- Cs₂Rh₃S₆ (C2/m): r²SCAN total magnetic moment per atom 0.00 μB per atom
- Sr₃AlSbO₇ (I4mm): r²SCAN total magnetic moment per atom 0.00 μB per atom
- Sc₅O₇ (C2/m): r²SCAN+rVV10 total magnetic moment per atom 0.00 μB per atom
- Co₃Ir₇ (C2/m): r²SCAN total magnetic moment per atom 0.00 μB per atom
- Ti₂NbZn (Fm3̄m): r²SCAN (remark: the magnetic order is undecided) total magnetic moment per atom 0.00 μB per atom
- Mg₃CrV₁₆O₃₆ (P1): r²SCAN+U (remark: the magnetic order is undecided) total magnetic moment per atom 0.00 μB per atom
- Sc₄C₃ (I4̄3d): GGA-PBEsol total magnetic moment per atom 0.00 μB per atom
- MgTiPt2 (P4/mmm): r²SCAN (remark: the magnetic order is undecided) total magnetic moment per atom 0.00 μB per atom